DFT results

HSE06 run on monoclinic Rb2UBr4F2 (space group C2/m, No. 12) finished: theoretical direct band gap = 3.47 eV
r2SCAN+rVV10 run on tetragonal Ba3Hf2Se7 (space group I4/mmm, No. 139) finished: electron density-of-states effective mass = 0.64 m₀, effective density of states in the conduction band at 300 K = 1.3e+19 cm^-3, energy separation to the next conduction band = 0.06 eV, valence-band hole effective mass = 0.87 m₀, density of states effective mass of holes = 1.6 m₀, NV (300 K) = 4.9e+19 cm^-3